Computed values

monoclinic distrontium stannate (Sr$_2$SnO$_4$) (space group P2$_1$/c, monoclinic), under uniaxial strain of +1.6% in the [010] direction, other dimensions fixed
functional: DFT-PBEsol
effective mass of electrons: 0.38 m_e

tetragonal BaScSnF (space group P4/nmm, tetragonal)
functional: DFT-r2SCAN
remark: doubtful: two programs disagree under PBEsol
effective mass of electrons: 1.04 m_e

K2CdSiTe4 (space group Fmm2)
functional: DFT-HSE06
remark: doubtful
effective mass of electrons: 0.57 m_e

orthorhombic corrosive sublimate (HgCl$_2$) (space group Cmc2$_1$, orthorhombic)
functional: r²SCAN+D3(BJ)
remark: doubtful
effective mass of electrons: 0.53 m_e

rhombohedral RuAgF$_6$ (space group R-3, rhombohedral), uniaxial strain ∥ [0001]: +2.4%
functional: DFT-r2SCAN
remark: doubtful
effective mass of electrons: 2.01 m_e

triclinic ordered In$_{0.5}$Al$_{0.25}$Ga$_{0.25}$Se (space group P1, triclinic), +1.6% isotropic strain within the (010) plane
functional: TM
effective mass of electrons: 0.19 m_e

orthorhombic (pentafluorophenyl)silver(I) (AgC$_6$F$_5$) (space group Cmcm, orthorhombic), sheared by +2.25% between the [001] and [100] axes
functional: HSE06+D3
effective mass of electrons: 1.47 m_e

spinel ZnGa2O4 (space group Fd-3m), +1.6% uniaxial strain along [001]
functional: DFT-r2SCAN
effective mass of electrons: 0.26 m_e

LaMoN3 (space group P21/m), +1% biaxial strain in the (001) plane
functional: DFT-r2SCAN
effective mass of electrons: 1.17 m_e

monoclinic ordered In$_{0.75}$Al$_{0.25}$P$_{0.75}$As$_{0.25}$ (space group Cm, monoclinic), +2.4% isotropic strain within the (010) plane
functional: r²SCAN+D3(BJ)
effective mass of electrons: 0.09 m_e

rhombohedral ScCuS$_2$ (space group R-3m, rhombohedral)
functional: DFT (LDA)
effective mass of electrons: 0.61 m_e

SnSb2O6 (space group P-31m)
functional: DFT (LDA)
effective mass of electrons: 0.36 m_e

C4H4I2ZnN2 (space group Imma), at 6 GPa
functional: rVV10
effective mass of electrons: 0.80 m_e

chalcopyrite cadmium silicon diphosphide, uniaxial strain ∥ [110]: -1.6%
functional: DFT-r2SCAN
effective mass of electrons: 0.34 m_e

rhombohedral ordered Mg$_{0.25}$Hg$_{0.5}$Zn$_{0.25}$Te (space group R3m, rhombohedral)
functional: DFT-r2SCAN
effective mass of electrons: 0.05 m_e

LiHg2InSe2S2 (space group P-4), +2% biaxial strain in the (001) plane, other dimensions held
functional: rSCAN
effective mass of electrons: 0.13 m_e

monoclinic C$_2$H$_6$Hg (space group P2$_1$/c, monoclinic), under 2 GPa pressure
functional: MS0
remark: doubtful
effective mass of electrons: 1.32 m_e

Hg2Mg6S7Se (space group P3m1)
functional: DFT-PBEsol
effective mass of electrons: 0.18 m_e

monoclinic C$_4$H$_9$AsO$_4$S (space group Pc, monoclinic)
functional: r²SCAN+D3(BJ)
remark: doubtful
effective mass of electrons: 3.00 m_e

tetragonal ordered Cd$_{0.5}$Hg$_{0.5}$BeSe$_2$ (space group I-42m, tetragonal)
functional: TPSS
effective mass of electrons: 0.13 m_e

K2PbHfSe4 (space group P2/m)
functional: SCAN+rVV10
remark: doubtful
effective mass of electrons: 0.56 m_e

tetragonal BeMg$_4$Se$_5$ (space group I-4, tetragonal)
functional: TASK
effective mass of electrons: 0.40 m_e

hexagonal KBaSb (space group P-62m, hexagonal)
functional: N12
effective mass of electrons: 0.12 m_e

rhombohedral cadmium thioindate (CdIn$_2$S$_4$) (space group R-3m, rhombohedral), using the CdBi$_2$S$_4$ cell parameters
functional: HLE16
effective mass of electrons: 0.48 m_e
experiment: unstrained CdIn2S4 (Fd-3m): electron mass 0.17 m_e (Faraday effect)